{"compound": "monoclinic Bi2In2Na2Sb5As", "space_group": "No. 11", "method": "HSE06", "computed band gap [eV]": 0.6}
{"compound": "Y3AlO", "space_group": "Pm-3m", "system": "spin-orbit: if heavy", "method": "anisotropic Eliashberg theory in r2SCAN", "superconducting temperature by anisotropic Eliashberg theory in r2SCAN, with any correction for spin-orbit coupling [K]": 1.0}
{"compound": "hexagonal Nb3ScO6", "space_group": "No. 182", "system": "start: r²SCAN", "method": "G0W0@r2SCAN", "least direct gap by G0W0 from r2SCAN [eV]": 2.04, "excess of the least direct gap over the band gap by G0W0 from r2SCAN [eV]": 0.00}
{"compound": "cubic strontium hafnium oxide", "method": "PBE0", "remark": "without LO-TO splitting", "top optical phonon [cm⁻¹]": 591}
{"compound": "orthorhombic W3Ta2OsGa2Mg2Sr2Ba8O30", "space_group": "No. 71", "method": "r2SCAN+U", "static permittivity": 32}
{"compound": "monoclinic SnRb2Te4", "space_group": "No. 12", "system": "(0 1 0) face", "method": "r2SCAN+rVV10", "surface energy [J/m²]": 0.2}
{"compound": "rhombohedral Pb3Sb4O9", "space_group": "No. 146", "system": "(02-21) face", "method": "r2SCAN", "surface energy [J/m²]": 0.1}
{"compound": "tetragonal Zn2GeSiAs4", "space_group": "No. 82", "system": "temperature: 300, bands: hse06, carriers: electrons, doping: 19", "method": "AMSET (r2SCAN's bands fitted to HSE06's, with spin-orbit coupling)", "share of polar phonons in the pure crystal's scattering of electrons at 300 K [%]": 78, "rate at which polar phonons scatter electrons in the pure crystal at 300 K [per ps]": 5.4, "Seebeck coefficient with 10¹⁹ electrons per cm³ at 300 K by AMSET [μV/K]": -181}